Computed values

According to TASK on r²SCAN geometries, β-Ga2O3 (C2/m) with Se on 5.56% of the O sites (3.2×10²¹ cm⁻³) (periodic array of neutral dopants, site beside 3 Ga (1 of them tetrahedral), at the undoped r2SCAN lattice, no spin-orbit coupling) (remark: not checked against measurements) has a theoretical undoped band-gap energy E_g0 of 4.060 eV and a theoretical HOMO–LUMO gap of the doped supercell over the sampled k-points of 2.955 eV.